Simulation summary

one Mn atom on a free-standing 1H-WS2 sheet with an O impurity on one S site of the upper surface | HSE06+rVV10 on r2SCAN+rVV10 geometries (remark: the same calculation in r2SCAN+rVV10 missed its lab check) | binding energy at the most stable site, relative to the free atom (positive = bound) 0.78 eV | saddle-point energy for passing through, measured from the free-atom limit 3.64 eV | ΔE_min (ref. adatom on pristine sheet) -0.45 eV | energy at the through-sheet saddle point with respect to an adatom on the defect-free sheet 3.97 eV
tetragonal Al2Cu (space group I4/mcm, tetragonal), Ti_Al-O_i pair, θ phase structure, 96-site supercell, 2.05 Å apart, sharing no host neighbours, O beside 3 Al | PBEsol on rescaled r2SCAN geometries (remark: not checked against measurements; the interaction reaches far, so further shells and periodic images may matter; may not be converged with the k-mesh) | binding energy E_b (positive values indicate an attractive interaction) 0.030 eV
one Sn atom on free-standing pristine monolayer 1T-PtSe2 | RPBE on r2SCAN+rVV10 geometries (remark: the same calculation in r2SCAN+rVV10 missed its lab check; may not be converged) | binding energy at the most stable site, relative to the free atom (positive = bound) 1.47 eV | saddle-point energy for passing through, measured from the free-atom limit 0.57 eV
one Al atom on free-standing monolayer 1T-PtSe2 with one Pt vacancy | rev-vdW-DF2 on r2SCAN+rVV10 geometries (remark: the same calculation in r2SCAN+rVV10 missed its lab check; a much deeper state that heals the lattice may be missing; a lower state that displaces an atom of the sheet isn't counted) | binding energy at the most stable site, relative to the free atom (positive = bound) 4.23 eV | ΔE_min (ref. adatom on pristine sheet) -2.35 eV
one In atom on free-standing monolayer h-BN with a six-atom hole (one ring) whose 6 rim atoms each carry one H | r2SCAN+rVV10 (remark: this method missed its lab check) | binding energy at the most stable site, relative to the free atom (positive = bound) 0.53 eV | saddle-point energy for passing through, measured from the free-atom limit 0.88 eV | ΔE at the most stable site vs. bulk In 2.11 eV | transition-state energy of through-layer migration, bulk indium as reference 3.53 eV | ΔE_min (ref. adatom on pristine sheet) -0.21 eV | energy at the through-sheet saddle point with respect to an adatom on the defect-free sheet 1.20 eV
one Bi atom on a free-standing 1H-MoS2 sheet with an O impurity on one S site of the upper surface | rev-vdW-DF2 on r2SCAN+rVV10 geometries (remark: the same calculation in r2SCAN+rVV10 missed its lab check) | binding energy at the most stable site, relative to the free atom (positive = bound) 0.55 eV | saddle-point energy for passing through, measured from the free-atom limit 6.56 eV | ΔE_min (ref. adatom on pristine sheet) -0.14 eV | energy at the through-sheet saddle point with respect to an adatom on the defect-free sheet 6.96 eV
one Cu atom on a free-standing trigonal-prismatic (1H) MoS2 monolayer with two adjacent S top-bottom pairs missing | HSE06+rVV10 on r2SCAN+rVV10 geometries (remark: the same calculation in r2SCAN+rVV10 missed its lab check; a lower state that displaces an atom of the sheet isn't counted) | binding energy at the most stable site, relative to the free atom (positive = bound) 3.35 eV | ΔE_min (ref. adatom on pristine sheet) -1.98 eV
single Ru adatom on suspended graphene containing a triple vacancy | RPBE on r2SCAN+rVV10 geometries (remark: the same calculation in r2SCAN+rVV10 missed its lab check) | binding energy at the most stable site, relative to the free atom (positive = bound) 7.19 eV | saddle-point energy for passing through, measured from the free-atom limit -6.64 eV | ΔE_min (ref. adatom on pristine sheet) -6.27 eV | energy at the through-sheet saddle point with respect to an adatom on the defect-free sheet -5.72 eV